Calculated properties

At the r2SCAN level, TiRh2Ir [P4/mmm] shows a mean Bader basin volume (Ti) of 8.7 Å³, a mean Bader basin volume (Rh) of 15.1 Å³ and a mean Bader basin volume (Ir) of 17.4 Å³.

At the r2SCAN+rVV10 level, RbSmSe$_2$ [R$\bar{3}$m, rhombohedral] shows a shear modulus of 24.8 GPa, a Young's modulus of 61.6 GPa, a Poisson ratio of 0.24, a density of 5.22 g/cm³, a hydrostatic bulk modulus of 40.1 GPa and a universal anisotropy index of 0.74.

According to r2SCAN+rVV10 shifted to the HSE06 gap, Fr$_2$KTaTe$_4$ [I$\bar{4}$2m, tetragonal] has a refractive index at long wavelengths of 2.29, an electronic permittivity of 5.24, a refractive index at 589 nm of 2.72, a birefringence at long wavelengths of 0.017, a birefringence at 589 nm of 0.166 and an onset of direct absorption at 1 per μm of 2.13 eV.

According to r2SCAN, VIr$_3$In$_2$ [P4/mmm, tetragonal] has a nearest neighbours (V–Ir) of 2.62 Å and a nearest neighbours (Ir–In) of 2.81 Å.

According to r2SCAN, Ca$_3$Pt$_2$Sb$_3$ [Cmcm, orthorhombic] has an electrons per atom (filled shells, Pt 5d) of 9.3, a band centre from the Fermi level (filled shells, Pt 5d) of -3.44 eV, an electrons per atom (filled shells, Sb 5s) of 1.7, a band centre from the Fermi level (filled shells, Sb 5s) of -9.91 eV, an electrons per atom (filled shells, Sb 5p) of 4.1 and a band centre from the Fermi level (filled shells, Sb 5p) of -3.30 eV.

At the r2SCAN level, EuAlTeO6 [P312] shows a site moments (Eu) of 5.97 μB.

At the r2SCAN+rVV10 level, SnSbTe4 [C2/m] shows an elastic constant (C11) of 60.4 GPa, an elastic constant (C12) of 56.9 GPa, an elastic constant (C13) of 32.2 GPa, an elastic constant (C22) of 76.8 GPa, an elastic constant (C23) of 31.5 GPa and an elastic constant (C33) of 53.2 GPa.

At the r2SCAN level, Y$_3$Al$_2$Sn$_4$ [C2/m, monoclinic] shows an elastic constant (C46) of 5.0 GPa.

According to r2SCAN+U, iron difluoride [C2/m, monoclinic] has a nearest neighbours (Fe–F) of 1.99 Å.

At the r2SCAN+U level, CaYMo$_2$O$_8$ [I$\bar{4}$, tetragonal] shows an electrons per atom (filled shells, Y 4d) of 1.1, a band centre from the valence band top (filled shells, Y 4d) of -5.15 eV, an electrons per atom (filled shells, Mo 4d) of 3.4, a band centre from the valence band top (filled shells, Mo 4d) of -5.96 eV, an electrons per atom (filled shells, O 2p) of 4.9 and a band centre from the valence band top (filled shells, O 2p) of -4.49 eV.

According to r2SCAN, CaNi$_4$In [F$\bar{4}$3m, cubic] has a mean Bader charge (Ca) of 1.26 e, a mean Bader charge (Ni) of -0.39 e and a mean Bader charge (In) of 0.30 e.

According to r2SCAN+SOC, InRhI6 [C2] has a valence spin splitting of 23 meV, a valence spin splitting coefficient α of 0.17 eV Å, a conduction spin splitting of 35 meV and a conduction spin splitting coefficient α of 0.22 eV Å.

At the r2SCAN level, BaGaH$_4$I [C2/m, monoclinic] shows a mean electron effective mass of 0.66 electron masses.

According to r2SCAN+rVV10, Mg$_2$Cd$_3$Se$_5$ [I$\bar{4}$m2, tetragonal] has a mean Bader charge (Mg) of 1.65 e, a mean Bader charge (Cd) of 0.81 e and a mean Bader charge (Se) of -1.15 e.

According to HSE06, barium hexafluoroarsenate [P$\bar{1}$, triclinic] has a theoretical band gap of 8.02 eV.

At the r2SCAN level, ScGa$_2$Al$_3$ [C2/c, monoclinic] shows a states at the Fermi level of 0.38 per eV per atom.